Simulation summary

amorphous SiBCN with 8% H (modelled as Si28B24N54C8H10), reaction Si-C + NH3 → Si-NH2 + H-C of one molecule with one Si-C bond, at one 1.93 Å bond picked for a low transition state, with the attacked Si bonded to 3 N and 1 C, and the leaving C to 2 B and 2 Si at angles of 95°, 112° and 129° to the bond, with the molecule beside it, before it reacts; r2SCAN+rVV10 (remark: the glass is a bond-switching model); distance from the attacked Si to the leaving C 2.00 Å; distance from the attacked Si to the molecule's N 1.96 Å; distance from the molecule's N to the transferred H 1.03 Å; distance from the leaving C to the transferred H 2.91 Å
hydrogenated amorphous silicon carbonitride (a-SiCN:H, 39 at.% H, Si36N22C28H54 cell), reaction Si-C + HCl → Si-Cl + H-C of one molecule with one Si-C bond, post-reaction structure, single representative site, starting from Si-C length 1.87 Å, attacked Si coordination 1 N + 3 C, leaving C coordination 2 H + 2 Si, angles at C of 105, 113 and 117 deg to the bond; r2SCAN+rVV10 (remark: the glass is a bond-switching model); distance from the attacked Si to the leaving C 3.47 Å; distance from the attacked Si to the molecule's Cl 2.08 Å; distance from the molecule's Cl to the transferred H 2.70 Å; distance from the leaving C to the transferred H 1.09 Å